Calculated properties

C on O's site next to interstitial H in monoclinic ZrO2 (P21/c) (charge 0, spin 1/2, on the O site with 3 Zr at a mean 2.09 Å, about C1 symmetry) was studied in HSE06 hybrid DFT (remark: this charge is never the stable one), where its total spin population on the C atoms equals 0.69 electrons, its total spin population on the H atoms equals 0.06 electrons, its total spin population on the O atoms equals 0.17 electrons and its total spin population on the Zr atoms equals 0.08 electrons.

A pair made of a native C interstitial and interstitial H in cubic diamond (carbon) (charge 0, spin 1/2, about Cs symmetry) was studied in r2SCAN on HSE06 geometries, where its total spin population on the C atoms equals 1.00 electrons and its total spin population on the H atoms equals 0.00 electrons.

A pair made of C substituting for Si and an O vacancy in α-quartz silicon(IV) oxide (charge +1, spin 1/2, about C1 symmetry) was studied in r2SCAN on HSE06 geometries (remark: this charge is never the stable one), where its total spin population on the C atoms equals 0.02 electrons, its total spin population on the O atoms equals 0.27 electrons and its total spin population on the Si atoms equals 0.71 electrons.

Within PBEsol on HSE06 geometries, a pair made of C substituting for N and a N vacancy in beta-trisilicon tetranitride (P6$_3$/m, #176) (charge +1, spin 1/2, on the N site with 3 Si at a mean 1.74 Å and the N site with 3 Si at a mean 1.74 Å, about C1 symmetry) (remark: this charge is never the stable one) is found to have a total spin population on the C atoms of 0.70 electrons, a total spin population on the N atoms of 0.25 electrons and a total spin population on the Si atoms of 0.06 electrons.

Within PBEsol on HSE06 geometries, O substituting for C in 4H-carborundum (4H polytype, charge +1, spin 1/2, on the hexagonal site of C, about Cs symmetry) is found to have a total spin population on the C atoms of 0.23 electrons, a total spin population on the O atoms of 0.10 electrons and a total spin population on the Si atoms of 0.67 electrons.

A pair made of C substituting for O and N substituting for O in beta-gallium sesquioxide (C2/m, #12) (charge 0, spin 1/2, on the O site with 3 Ga at a mean 1.87 Å and the O site with 3 Ga at a mean 1.87 Å, about Cs symmetry) was studied in HSE06 hybrid DFT (remark: this charge is never the stable one), where its total spin population on the C atoms equals 0.50 electrons, its total spin population on the Ga atoms equals 0.20 electrons, its total spin population on the N atoms equals 0.14 electrons and its total spin population on the O atoms equals 0.16 electrons.

A pair made of C substituting for O and an O vacancy in monoclinic hafnium(IV) oxide (charge -1, spin 1/2, on the O site with 4 Hf at a mean 2.20 Å and the O site with 3 Hf at a mean 2.08 Å, about C1 symmetry) was studied in r2SCAN on HSE06 geometries, where its total spin population on the C atoms equals 0.06 electrons, its total spin population on the Hf atoms equals 0.66 electrons and its total spin population on the O atoms equals 0.28 electrons.

A pair made of interstitial C and interstitial C in diamond cubic elemental silicon (Fd$\bar{3}$m, #227) (charge -1, spin 1/2, about Cs symmetry) was studied in HSE06 hybrid DFT, where its total spin population on the C atoms equals 0.60 electrons and its total spin population on the Si atoms equals 0.40 electrons.